Computed values

We ran r²SCAN ΔSCF on r²SCAN+rVV10 geometries on an I atom (bonded to Si, and to Hf of the surface) of intact adsorbed SiI4 on hydroxylated m-HfO₂(1̄11) slab with 2.3 singly coordinated and 2.3 bridge-bonded OH groups per nm² of surface (coverage 0.76 × 10¹⁴ cm⁻²) (remark: its lab check passed, but had no case like this; partly dissociated, with a bond stretched by over 18%; at best metastable, as a reacted form is lower) and found that its I 3d5/2 binding energy (referenced to the vacuum level of the adsorbate-free surface, calibrated to one measured line) is 624.82 eV. We ran HSE06 ΔSCF on r²SCAN+rVV10 geometries on an I atom (in I3Ti; bonded to Ti, and to Zr of the surface) of reacted TiI4 (split into I3Ti (on O and Zr) and I (on Zr)) on clean m-ZrO₂(1̄11) (coverage 0.75 × 10¹⁴ cm⁻²) (remark: its lab check passed, but had no case like this; other products may be lower) and found that its I 3d5/2 binding energy (referenced to the vacuum level of the adsorbate-free surface, calibrated to one measured line) is 624.65 eV.